Simulation summary

At the r2SCAN meta-GGA level, the V$_{12}$Cu$_{3}$Ga$_{4}$AlN$_{4}$ (-111) surface [P1] shows a surface energy of 2.55 J/m².
According to an optimally tuned hybrid, CaB2O4 [P21/c] has a computed band gap of 10.21 eV.
At the r2SCAN meta-GGA level, La$_{12}$CoNiSb$_{10}$Te$_{2}$ [Pmm2] shows a density of 6.36 g/cm³, an energy above competing phases of 71 meV/atom, a cohesive energy of 4.75 eV/atom and a states at Fermi level of 0.31 per eV per atom.
At the r2SCAN meta-GGA level, KAl$_{3}$Si [I4mm] shows a density of 2.29 g/cm³, an energy above competing phases of 68 meV/atom, a cohesive energy of 3.28 eV/atom and a states at Fermi level of 0.22 per eV per atom.
According to HSE06+D3, Y2ZrGeSe6 [Fdd2] has a computed band gap of 1.35 eV.
According to r2SCAN meta-GGA, ScTi3Co3Pd9 [P-3m1] has a density of 9.56 g/cm³, an energy above competing phases of 63 meV/atom, a cohesive energy of 4.87 eV/atom and a states at Fermi level of 0.30 per eV per atom.
At the r²SCAN+rVV10 level, Cu$_{2}$Mo$_{2}$S$_{5}$ [C2/m] shows a magnetic moment of 0.00 μB per atom.
According to r²SCAN+rVV10, TiWS$_{4}$ [Cm] has a volume of 18.7 Å³ per atom.
According to r²SCAN+rVV10, Ti$_{2}$MnNiGe$_{2}$ [P2$_{1}$/m] has a density of 6.90 g/cm³, a cohesive energy of 5.02 eV/atom and a states at Fermi level of 0.453 per eV per atom.
According to r2SCAN meta-GGA, La$_{3}$ScGe$_{3}$ [C2] has a formation energy of -0.89 eV per atom.
According to r2SCAN meta-GGA, Sr2Cu2IrO5 [P2/m] has a volume of 14.9 Å³ per atom.
At the r²SCAN+rVV10 level, YHfSnN$_{3}$ [Pnma] shows a density of 7.58 g/cm³, an energy above competing phases of 138 meV/atom and a cohesive energy of 6.13 eV/atom.